Computed values

Hf2Rh2In (P4/mbm), (1 0 0) surface plane, 3.8 Å thick layer
functional: DFT-HSE06
remark: doubtful
density of states within about 0.2 eV of the Fermi energy: 0.550 states/eV per atom